Calculated properties

Ni2B (I4/mcm) by GGA-PBE => electronic density of states near the Fermi level (within about 0.2 eV) 0.616 states/eV per atom
Co6Pd (C2/m) by MACE-MPA-0 (machine-learned potential) => bulk modulus B 191 GPa
MgZn2S2Se (P3m1) by GGA-PBE => calculated widest band gap in the vicinity of the Fermi level 1.849 eV, calculated energy of the lowest unoccupied state relative to the highest occupied state 1.849 eV
InGaAs2 (Cm), (010) surface, 6.3 Å film by DFT-LDA => conduction band minimum below the vacuum level 4.65 eV
Sc6B2TlSn (Fm-3m) by PET-OMat-S (machine-learned potential) => E_f -0.49 eV per atom
MgPbO2 (P4mm), sheet, 4 layers by PBE+D3(BJ) => cleavage energy Ecl 0.39 J/m2
Be2CdZnTe3Se (Cm), (010) surface, 4.1 Å film by HSE06@PBE => calculated direct band gap 3.448 eV
Ga5AlAs6 (P2), Fe_{Ga} defect (site 2 of 3), 1 in 10 by GGA-PBE => lattice constant a 5.749 angstrom, b 5.748 angstrom, lattice constant c 9.096 angstrom, average nearest-neighbor distance at the 4-coordinate dopant site 2.427 angstrom, relative change in volume per atom -0.617 %
zinc blende AlSb (110), 17.6 Å film by rSCAN (remark: doubtful: it includes the strain energy of another functional's geometry) => E_surf 0.65 J/m2
Sc2In2AlN5 (100) (C2/m), 13.7 Å film by GGA-PBE => WF 4.77 eV
B2NP (11-20) (R3m), 5.8 Å film by GGA-PBE => E_surf -0.14 J/m2
Co4HfZrSi4 (C2/m) by GGA-PBE => cell volume per atom 13.5 Å3/atom
HfSiO4 (P63mc), In substituting for Hf, 25% In by GGA-PBE => average nearest-neighbor distance at the 4-coordinate dopant site 2.051 angstrom, relative change in volume per atom -2.520 %
CSi3 (P3m1), neutral C interstitial, 36-atom cell by DFT-LDA => electronic density of states near the Fermi level (within about 0.4 eV) 0.186 states/eV per atom
InGaPAs (I212121), neutral V_{As} defect, 32-atom cell, from the pure elements by GGA-PBEsol => formation energy E_f 2.64 eV
HfNbO4 (P21/c), (001) surface, 10.6 Å film by GGA-PBE => mean nearest-neighbor separation 1.969 angstrom, slab thickness between the outermost nuclei 9.435 angstrom, separation of the closest pair of atoms 1.872 angstrom
SnGeSe2S2 (C2) by PET-OMat-S (machine-learned potential) => cell volume per atom 30.1 Å3/atom
β-GaS (P63/mmc), sheet, 3 layers by revPBE+D3(BJ) => conduction band minimum below the vacuum level 3.82 eV
Sb2Se3 (Pnma), sheet, 3 layers by CHGNet 0.3.0+D3(BJ) (machine-learned potential) => cleavage energy Ecl 0.60 J/m2
NiAs-type ScTe (P63/mmc), Ti substituting for Sc, under +1% of biaxial strain in the (0001) plane, 1 in 18 by PET-OMat-S (machine-learned potential) => substitution energy 1.22 eV
OsRhAl2 (110) (Fm-3m), 12.7 Å film by r2SCAN+SOC (remark: doubtful: it includes the strain energy of another functional's geometry) => E_surf 2.53 J/m2
ZnSO4 (100) (I-4), 5.0 Å film by GGA-PBE => E_surf 0.34 J/m2
vacancy-ordered double perovskite Rb2SnCl6 (111), 5.8 Å film by r²SCAN => E_vac − E_VBM 7.25 eV
MnSnGe (P4/nmm), (100) surface, 10.8 Å film by WC (remark: not the ground state; doubtful: it includes the strain energy of another functional's geometry) => E_surf 0.89 J/m2
Si7C5Ge2 (P1), neutral V_{Si} defect (site 7 of 7), 28-atom cell, from the pure elements by GGA-PBE => formation energy E_f 0.23 eV
InAlCO (11-20) (P3m1), 6.8 Å film by GGA-PBE (remark: doubtful) => electronic density of states near the Fermi level (within about 0.2 eV) 0.123 states/eV per atom
NaSnN (11-20) (P63mc), 8.3 Å film by HSE => calculated direct band gap 1.176 eV
ordered In0.375Ga0.625Se, nanosheet by PBE0@PBE => E_vac − E_VBM 6.75 eV
Co2AgCu (Cm) by EAM (force field) => lowest zone-center optical phonon frequency (negative if imaginary) 98.49 cm-1
ordered Ga0.5Al0.5N (100) (Pmn21), 4.7 Å film by MACE-MPA-0 (machine-learned potential) => E_surf 1.90 J/m2
BN (Fmm2), nanosheet, 2 layers by rev-vdW-DF2 => mean nearest-neighbor separation 1.450 angstrom, thickness between the outermost atoms 3.340 angstrom, mean interlayer d-spacing 3.340 angstrom
RbLuSe2 (R-3m), neutral V_{Se} defect, 28-atom cell by HSE06@PBE => calculated widest band gap in the vicinity of the Fermi level 1.909 eV, calculated energy of the lowest unoccupied state relative to the highest occupied state 0.928 eV